Calculated properties

formula  symmetry  method  absorption cross section per unit volume of a small sphere in water from 400 to 700 nm [μm²/μm³]  absorption cross section per unit volume of a small sphere in water from 700 to 1350 nm [μm²/μm³]
LaPdCuIn  R3m, #160  r2SCAN  24  6.3
SrLaCuSi3  Fmmm, #69  r2SCAN  13  5.6
BaAgAuZn  R3m, #160  r2SCAN  35  5.7
LaInAl3  Imma, #74  r2SCAN  11  2.9
Y3PdPt8  R3m  r2SCAN  14  5.0
RaNiH4  Cmcm, #63  r2SCAN  11  2.5
MoRh2Ir  Cmcm, #63  r2SCAN  5.4  2.7
TaCuAu2  P4mm, #99  r2SCAN  19  4.4
TaIrGa  P-62m, #189  r2SCAN  7.4  3.2
Lu2ReC2  Pnma, #62  r2SCAN  14  6.4
Y2MgNi3Ge4  P-4m2, #115  r2SCAN  17  7.8
Sc3RuIn3Ge2  P-62m  r2SCAN  8.8  3.8
Mg3RhIn  Cmcm, #63  r2SCAN  16  5.0
AgAu5Zn4  P4/mmm  r2SCAN  19  1.1
TmMnGe  P-62m  r2SCAN  14  5.3
TlPdTe  C2/m, #12  r²SCAN+rVV10  15  3.7
MgPd9Sn2  P4/mmm  r2SCAN  14  3.7
MgV2Rh3  P4/mmm  r2SCAN  11  3.6
La2Ni4Al3  Cmce  r2SCAN  15  5.3
Hf3SiN  Cmcm, #63  r2SCAN  16  6.0
SrIr3Si7  R-3c, #167  r2SCAN  6.9  4.0
SrIr2SnSb  P4/nmm, #129  r2SCAN  24  6.3
Pr2Co2Al  Immm  r2SCAN  16  4.5
La6P5Se  C2/m, #12  r²SCAN+rVV10  9.8  2.5
face-centered cubic cobalt metal  -  r2SCAN  15  4.0
Rh6Zn5Al  Cmmm  r2SCAN  20  7.7
Mg4NiCu  P6222, #180  r2SCAN  13  3.4
K3Cu8Se6  C2/m  r2SCAN  8.0  3.3
Ca2Pt4Si3Sb  P-4m2, #115  r2SCAN  28  4.7
NbPSe  Immm, #71  r2SCAN  9.6  4.8
Ba2Ti2O5  Pmmm, #47  r²SCAN+U  6.3  9.5
Ce2Zn5Sn  Cmcm, #63  r2SCAN  15  5.0